First-principles data

GGA-PBEsol gives Fe (Im-3m, #229) an atomic magnetic moment of Fe of 2.10 μB.

rev-vdW-DF2 gives an adlayer of CHC on Si-terminated NiSi2(111) (1.15 nm² cell) a work function (0.9 per nm²) of 4.66 eV and a mean Bader charge per adsorbate (0.9 per nm²) of -1.50 e.

LDA gives Hf0.5Zr0.5O2:(Nb,N) in the polar Pca2₁ phase, 12.5% cation-site Nb and 6.25% anion-site N (zero stress, single Hf14Zr14Nb4O60N4 SQS, homogeneous polarization switching via the tetragonal phase) (remark: the same calculation in r2SCAN+rVV10 missed its lab check; the tetragonal structure is distorted; real films switch at far lower fields) an intrinsic coercive field from the path's steepest slope (forward) of 13.9 MV/cm and an intrinsic coercive field from the path's steepest slope (backward) of 16.0 MV/cm.

rev-vdW-DF2//r2SCAN+rVV10 gives the etch step (*NH)(*O)SiF2 + HCl(g) → (*O)SiClF2···*NH2 (HCl adding across the Si-N back bond; once the site has reacted with 1 HF) on amorphous Si2N2O with NH2, OH and NH surface densities of 1.7, 3.4 and 3.4 nm⁻², respectively (1.18 nm² cell, at the silicon atom that initially has bonds of 1.58 and 1.60 Å to fluorine, 1.62 Å to oxygen and 1.68 Å to nitrogen) (remark: r2SCAN+rVV10 missed its lab check on barriers; a higher saddle may lie on the way; a lower path may exist; its edge-sharing tetrahedra may be unusually reactive; one patch of a glass that a learned potential made; one site of one small amorphous model; other bonds change too; the saddle covers only a later part of the step; the surface is metastable, as it has a lower form) an activation barrier (from the start of the path) of 0.67 eV and a transition-state energy (relative to the separated reactants) of -0.15 eV.

LC-ωPBE-D3(BJ)/SMD//B3LYP-D4 predicts that OH⁻ attack on a GeF3-SiH3 cluster representing SiGe with Ge–Si bond rupture in aqueous medium (explicit solvation by 3 further H2O, 1 mol dm⁻³ etchant, by an associative mechanism) (remark: this method missed its lab check) has a Gibbs energy of the reactant complex relative to the separated reactants (25 °C) of 38.8 kJ/mol, a Gibbs energy of the intermediate relative to the separated reactants (adduct, 25 °C) of -64.5 kJ/mol, a Gibbs energy of the second transition state relative to the separated reactants (Ge-O forms, Ge-Si breaks and H transfer, 25 °C) of 95.9 kJ/mol and a Gibbs energy of the product complex relative to the separated reactants (25 °C) of -90.7 kJ/mol.

HSE06 on r2SCAN geometries gives an In atom (bonded to 5 O; 2.75 Å from the defect) at interstitial H (charge +1; as a hydroxyl; nearest metals Ga at 2.3 Å, Ga at 2.4 Å, Ga at 2.6 Å, Zn at 2.7 Å and In at 2.7 Å) in amorphous InGaZnO_x (In/Ga/Zn molar ratio 2/2/1) (remark: such values missed their lab check, which had only other elements; a learned potential made the glass; the sign means little, as η is near 1) a quadrupole coupling C_Q of ¹¹⁵In of -121 MHz.

scalar-relativistic MP2 gives a free pair of neutral argon and barium atoms (lowest state found, impact parameter b = 0, vs. Ecm) (remark: not checked against measurements) a distance of closest approach (at 1000 eV) of 0.601 Å and a distance of closest approach (at 3000 eV) of 0.4093 Å.

r2SCAN+rVV10 predicts that a fluorine-terminated MgO(111) slab with 13.1 bridging F per nm², modified by substituting 2 F for each of 1.1 O atoms per nm² (cell area 0.92 nm²) (remark: a rebuilt layer, which a real surface needn't reach; from a provisional projection) has a mean ICOHP of the intact back bonds to F before the modification (lifted surface Mg bonded to 1 F of the added atoms) of -1.32 eV and a mean ICOHP of the intact back bonds to F after the modification (lifted surface Mg bonded to 1 F of the added atoms) of -1.22 eV.

DD-RSH-CAM gives an Al(i) center in γ-InSe (remark: the guest may have taken a host atom's site; this charge state isn't settled) a distance from the Al atom to its nearest neighbour, Se (charge +2) of 2.41 Å.

r2SCAN+rVV10 gives a vacuum-separated HfO2 (011) slab containing 8 cation planes and constructed from the non-centrosymmetric orthorhombic structure (space group Pca2_1) (polar axis along c, 1×2 cell, OH⁻ added to the positive face and H⁺ to the negative face, 1 of each per 74 Å² cell) (remark: not checked against measurements; includes the effect of the field from its faces' net charge; rough, as the bare film leaves this phase) an energy change from the bare film (per pair of charges put on the faces, taking up H2O, negative if favorable) of -0.098 eV.

RPBE on rescaled r2SCAN geometries predicts that a P(i) center in Mo (Im-3m, #229) (most favorable site, P 6-fold coordinated to Mo, μ_P referenced to PH3 consumed and H2 formed) (remark: not checked against measurements) has a solution energy (without zero-point energy) of 3.81 eV and a solution energy (with zero-point energy from r2SCAN) of 3.66 eV.

HSE gives interstitial Si in h-BN (P63/mmc) (with the pure elements as reservoirs) (remark: a lower state may be missing; not checked against measurements) a formation energy with Fermi level at valence band top (charge -2) of 15.55 eV and a formation energy with Fermi level at valence band top (charge -3) of 21.00 eV.